{"compound": "Sr2TiSnO6", "space_group": "I4/m", "system": "+2.4% biaxial strain in the (001) plane, other dimensions held", "method": "optB88-vdW", "remark": "doubtful", "hole mass (harmonic mean over directions) [m_e]": 1.765}
{"compound": "ScSbSeSTe", "system": "2D slab, in-plane strain: +2%, biaxial", "method": "GLLB-SC", "hole mass (harmonic mean over directions) [m_e]": 0.614}